Computed values

Fr5CuO2Te [P4/mmm], -3% biaxial strain in the (110) plane, other dimensions held | r²SCAN | calculated band gap: 0.59 eV
ZrTi3Pd2 [Amm2] | GGA-PBEsol | density of states within about 0.4 eV of the Fermi level: 0.784 states/eV per atom | shear modulus (Hill average): 57.72 GPa | Young's modulus (Hill average): 153.2 GPa | highest zone-centre vibration of the computed cell: 291.0 cm⁻¹ | energy of mixing from Zr2Pd and Ti2Pd in the I4/mmm structure: 27.73 meV/atom | Poisson's ratio (Hill average): 0.327
BaB2SnO6 [R-3] | r²SCAN | density: 4.803 g/cm³ | mean distance to the nearest neighbour: 1.578 Å | lattice constant a: 5.040 Å | lattice constant c: 17.62 Å
In4Ga3P3As4 [R3m], +3% uniaxial strain along [0001] | GGA-PBEsol | energy relative to the unstrained cell: 7.557 meV/atom | uniaxial stress, positive in tension: 3.301 GPa
CaRbH2F [P4/mmm] | LDA | calculated band gap: 2.59 eV
Bi2O2Se [I4/mmm], +4.5% shear strain between [001] and [110] | PBE0 | calculated smallest direct gap: 2.859 eV | energy relative to the unstrained cell: 1.539 meV/atom | shear stress: 0.672 GPa
NbIrCo [P63/mmc], +1.2% uniaxial strain along [11-20] | PET-OMat-S (machine-learned potential) | lowest optical phonon at the zone centre (negative if imaginary): 94.37 cm⁻¹
AgZrMg4 [P4/mmm] | HSE | calculated band gap: 0.00 eV
Ca8BaAs6 [R-3] | GGA-PBEsol | electron effective mass: 0.69 electron masses
ordered Ga0.75Al0.25P0.75As0.25 [Pmm2] | PBEsol+D3 (remark: doubtful: it includes the strain energy of another functional's geometry) | formation energy: -0.40 eV per atom
ThCs2I4Br2 [C2/m] | r²SCAN | formation energy: -1.95 eV per atom
Sc2Se3 [P21/m] | GGA-PBEsol | bulk modulus: 43 GPa
zinc-blende CdS [F-43m] | PBEsol+D3(BJ) (remark: doubtful) | static dielectric constant: 9.5; vs observed: CdS (P63mc): static permittivity 9.4
ordered In0.4Al0.6As [I-4m2], at 4 GPa | r²SCANh | volume: 23.6 Å³ per atom
Ag2BiGaS4 [I-4] | LDA | formation energy: -0.37 eV per atom
ordered Cd0.5Hg0.5InF5 [P-1] | SevenNet-0 (machine-learned potential) | shear modulus (Hill average): 12.63 GPa | Young's modulus (Hill average): 32.47 GPa | Poisson's ratio (Hill average): 0.286 | longitudinal speed of sound in a polycrystal: 2.861 km/s | transverse speed of sound in a polycrystal: 1.567 km/s | elastic Debye temperature: 202.7 K